Computed values

crystal, space group, functional, calculated smallest direct gap [eV], hole mass (harmonic mean over directions) [m_e]
Cs3OI, Pm-3m, HISS+SOC, 2.086, 0.964